Simulation summary

Formula & Symmetry & System & Theory & Remark & Result \\
\hline
CuAl2(100) surface & C2/m, No. 12 & 8.0 Å thick film & DFT-PBEsol & - & E_surf 1.22 J/m² \\
CuMgO2 & I41/amd, No. 141 & neutral point defect H_{i}, 32-atom simulation cell & DFT-PBE & - & DOS near EF (about ±0.4 eV) 0.294 states/eV per atom \\
barium disulfide (BaS2) & C2/c, No. 15 & neutral point defect Va_{Ba}, 24-atom simulation cell & DFT-PBE & - & total magnetization of the cell 1.966 μB; largest local spin magnetic moment μ_spin 0.096 μB \\
Al3Cu & P-3m1, No. 164 & - & DFT-PBEsol & - & lattice parameter a 2.788 Å; c-axis length 8.814 Å \\
Li2AgAu5 & C222 & - & DFT (LDA) & - & average distance d_avg from Au to the 12 nearest atoms 2.800 Å \\
ordered Ta0.25Nb0.75N & Pmm2, No. 25 & - & DFT-PBEsol & - & volume per atom 10.6 Å3/atom \\
SnSiO4 & Fmmm & - & DFT (r2SCAN) & - & conduction-band effective mass 0.56 m0 \\
InCuNi(11-20) surface & P3m1, No. 156 & 4.2 Å thick film & DFT (LDA) & - & computed electronic band gap 0.00 eV \\
Ni6Fe(100) surface & C2/m, No. 12 & 8.2 Å thick film & DFT-PBEsol & doubtful: it includes the strain energy of another functional's geometry & E_surf 2.59 J/m² \\
In3GaAlP5 & R3m & - & hybrid DFT (HSE06) & - & computed largest eigenvalue gap in the neighborhood of the Fermi level 1.616 eV; computed energy gap between occupied and unoccupied states 1.616 eV \\
Ta2HfSi6(001) surface & C222, No. 21 & 19.9 Å thick film & DFT-PBEsol & - & DOS near EF (about ±0.2 eV) 0.390 states/eV per atom \\
Ge9Sn2C & Cm, No. 8 & - & LAK & doubtful: so small a gap may close between the k-points & computed electronic band gap 0.07 eV \\
In6P5As & Cm & - & PET-MAD-S 1.6 (machine-learned potential) & - & minimum optical phonon frequency ω_min at the Γ point (imaginary modes negative) 51.96 cm⁻¹ \\
NiNa2O2 & P-3m1, No. 164 & neutral point defect Va_{Ni}, 35-atom simulation cell & DFT-PBEsol & - & average outward displacement of the defect's nearest neighbors 0.241 Å; max. displacement of host atoms 0.377 Å \\
iron palladium (FePd) & P63/mmc, No. 194 & - & DFT-PBEsol & - & compression modulus 190 GPa \\
ordered TiSe0.5S0.5 & Pmm2, No. 25 & point defect P_{S}, +1.2% biaxial strain in the (010) plane ({11-20} of the parent hexagonal lattice), 1 in 8 substituted & DFT-PBE & - & DOS near EF (about ±0.4 eV) 0.374 states/eV per atom \\